{"compound": "zircon-type HfSiO4", "system": "Mo atom occupying a Hf lattice site (MoHf)", "method": "DD-RSH-CAM", "r_min(Mo–O), charge state q = -1 [Å]": 2.09, "off-center displacement of Mo (charge state -1) [Å]": 0.33, "r_min(Mo–O), charge state q = -4 [Å]": 2.13, "off-center displacement of Mo (charge state -4) [Å]": 0.66}
{"compound": "ferroelectric LiTaO3", "system": "Mo interstitial (Mo_i)", "method": "DD-RSH-CAM", "remark": "the guest may have taken a host atom's site", "r_min(Mo–O), charge state q = +6 [Å]": 1.79, "r_min(Mo–O), charge state q = +5 [Å]": 1.79, "r_min(Mo–O), charge state q = +4 [Å]": 1.94, "r_min(Mo–O), charge state q = +3 [Å]": 2.08, "r_min(Mo–O), charge state q = +2 [Å]": 2.11}
{"compound": "hexagonal GeO2", "system": "Mo interstitial (Mo_i)", "method": "DD-RSH-CAM", "r_min(Mo–O), charge state q = +6 [Å]": 1.70, "r_min(Mo–O), charge state q = +5 [Å]": 1.77, "r_min(Mo–O), charge state q = +4 [Å]": 1.82, "r_min(Mo–O), charge state q = +3 [Å]": 1.73, "r_min(Mo–O), charge state q = +1 [Å]": 1.64, "r_min(Mo–O), charge state q = 0 [Å]": 1.93}
{"compound": "polar orthorhombic HfO2", "space_group": "Pca21", "system": "Mo atom occupying a Hf lattice site (MoHf)", "method": "DFT (r2SCAN)", "r_min(Mo–O), charge state q = 0 [Å]": 2.04, "off-center displacement of Mo (charge state 0) [Å]": 0.05, "r_min(Mo–O), charge state q = -1 [Å]": 2.07, "off-center displacement of Mo (charge state -1) [Å]": 0.23, "r_min(Mo–O), charge state q = -2 [Å]": 2.09, "off-center displacement of Mo (charge state -2) [Å]": 0.45}
{"compound": "Pb2ZrTiO6", "space_group": "R3m", "system": "Mo on Ti's site", "method": "DFT (r2SCAN)", "r_min(Mo–O), charge state q = -1 [Å]": 2.07, "off-center displacement of Mo (charge state -1) [Å]": 0.10}
{"compound": "YAG (Y3Al5O12)", "system": "Mo atom occupying an Al lattice site (MoAl), site 16a, first coordination shell 6 × O, average site–O distance 1.92 Å", "method": "DD-RSH-CAM", "remark": "this charge state isn't settled", "r_min(Mo–O), charge state q = 0 [Å]": 2.08, "off-center displacement of Mo (charge state 0) [Å]": 0.00, "r_min(Mo–O), charge state q = -1 [Å]": 2.09, "off-center displacement of Mo (charge state -1) [Å]": 0.07, "r_min(Mo–O), charge state q = -2 [Å]": 2.13, "off-center displacement of Mo (charge state -2) [Å]": 0.24}
{"compound": "cubic Y2O3", "space_group": "Ia-3", "system": "Mo on Y's site, on the 8a site with 6 O neighbours at a mean 2.28 Å", "method": "DD-RSH-CAM", "r_min(Mo–O), charge state q = +3 [Å]": 1.92, "off-center displacement of Mo (charge state +3) [Å]": 0.00, "r_min(Mo–O), charge state q = +2 [Å]": 1.99, "off-center displacement of Mo (charge state +2) [Å]": 0.00, "r_min(Mo–O), charge state q = +1 [Å]": 2.05, "off-center displacement of Mo (charge state +1) [Å]": 0.00}
{"compound": "ZrO2", "space_group": "Pca21", "system": "Mo on Zr's site", "method": "DD-RSH-CAM", "r_min(Mo–O), charge state q = -1 [Å]": 2.06, "off-center displacement of Mo (charge state -1) [Å]": 0.26, "r_min(Mo–O), charge state q = -2 [Å]": 2.08, "off-center displacement of Mo (charge state -2) [Å]": 0.44, "r_min(Mo–O), charge state q = -4 [Å]": 2.10, "off-center displacement of Mo (charge state -4) [Å]": 0.75}
{"compound": "α-TeO2", "space_group": "P41212", "system": "Mo atom occupying a Te lattice site (MoTe)", "method": "DFT (r2SCAN)", "r_min(Mo–O), charge state q = -2 [Å]": 1.92, "off-center displacement of Mo (charge state -2) [Å]": 0.23}
{"compound": "wurtzite BeO", "space_group": "P63mc", "system": "Mo interstitial (Mo_i)", "method": "DD-RSH-CAM", "r_min(Mo–O), charge state q = +3 [Å]": 1.98, "r_min(Mo–O), charge state q = +2 [Å]": 2.03, "r_min(Mo–O), charge state q = +1 [Å]": 2.07, "r_min(Mo–Be), charge state q = 0 [Å]": 2.07, "r_min(Mo–Be), charge state q = -4 [Å]": 2.00}
{"compound": "B-Ta2O5", "space_group": "C2/c", "system": "Mo atom occupying a Ta lattice site (MoTa)", "method": "hybrid DFT (HSE06)", "r_min(Mo–O), charge state q = +1 [Å]": 1.72, "off-center displacement of Mo (charge state +1) [Å]": 0.03, "r_min(Mo–O), charge state q = 0 [Å]": 1.72, "off-center displacement of Mo (charge state 0) [Å]": 0.04, "r_min(Mo–O), charge state q = -1 [Å]": 1.85, "off-center displacement of Mo (charge state -1) [Å]": 0.08}
{"compound": "monoclinic Ga2O3", "system": "Mo atom occupying a Ga lattice site (MoGa), at the 4i position with 4 O nearest neighbours at 1.85 Å on average", "method": "hybrid DFT (HSE06)", "r_min(Mo–O), charge state q = +3 [Å]": 1.74, "off-center displacement of Mo (charge state +3) [Å]": 0.04, "r_min(Mo–O), charge state q = +2 [Å]": 1.79, "off-center displacement of Mo (charge state +2) [Å]": 0.17, "r_min(Mo–O), charge state q = +1 [Å]": 1.85, "off-center displacement of Mo (charge state +1) [Å]": 0.29}
{"compound": "anatase (TiO2)", "system": "Mo interstitial (Mo_i)", "method": "DFT (r2SCAN)", "remark": "this charge state isn't settled", "r_min(Mo–O), charge state q = +4 [Å]": 1.89, "r_min(Mo–O), charge state q = +2 [Å]": 1.95}
{"compound": "B-Nb2O5", "system": "Mo interstitial (Mo_i)", "method": "DD-RSH-CAM", "remark": "the guest may have taken a host atom's site", "r_min(Mo–O), charge state q = +5 [Å]": 1.76}
{"compound": "Cu2 O1", "space_group": "Pn-3m", "system": "Mo interstitial (Mo_i)", "method": "DFT (r2SCAN)", "remark": "this charge state isn't settled", "r_min(Mo–O), charge state q = +3 [Å]": 1.91, "r_min(Mo–O), charge state q = +1 [Å]": 1.89, "r_min(Mo–O), charge state q = 0 [Å]": 1.86}
{"compound": "tetragonal perovskite PbTiO3", "system": "Mo atom occupying a Ti lattice site (MoTi)", "method": "hybrid DFT (HSE06)", "r_min(Mo–O), charge state q = +2 [Å]": 1.71, "off-center displacement of Mo (charge state +2) [Å]": 0.15, "r_min(Mo–O), charge state q = +1 [Å]": 1.71, "off-center displacement of Mo (charge state +1) [Å]": 0.08, "r_min(Mo–O), charge state q = 0 [Å]": 1.83, "off-center displacement of Mo (charge state 0) [Å]": 0.17}